orthorhombic TiCaO3, Bi_Ca, 25% Bi doping by TASK (remark: doubtful) => total magnetic moment per cell 0.280 μB, largest local magnetic moment (spin contribution) 0.073 μB
MgCuP (space group P4/nmm), (001) surface, 12.2 Å film by r²SCAN => surface energy γ 0.8 J/m²